Simulation summary

According to r2SCAN, with a core hole, Sr4Ir6O19 (I23) (element: O) has a mean O 1s BE (with core hole) of 528.70 eV and a range of O 1s core-level binding energies across sites of 1.70 eV.